DFT results

formula & system & functional & mean distance from O to 4 Si neighbours (for the defect's O) [Å] & net spin moment [μB] \\
\hline
4H-SiC & oxygen at the carbon position (O_C), 4H host, defect with charge +2 and trigonal C3v symmetry & r²SCAN & 2.005 & 0 \\